DFT results

ZnTe, doped with 10^16.9 cm⁻³ As, grown at 600 °C with anion share 0.5 by VASP (PBEsol with hybrid band edges) → log10 of the p-type carrier density in 1/cm³ 16.86, dopant supersaturation -0.406 eV